Q: What does r²SCAN give for CaRh3GaSn (P-6m2)?
A: The CIE 1976 lightness is 84, the a* coordinate in CIELAB color space is 0.00, the CIE b* is 11 and the metric chroma C*_ab is 11.

Q: What does r²SCAN give for Ag3AuLa2Zn4 (P-4m2, tetragonal)?
A: The CIE 1976 lightness is 86, the a* coordinate in CIELAB color space is -3, the CIE b* is 5 and the metric chroma C*_ab is 6.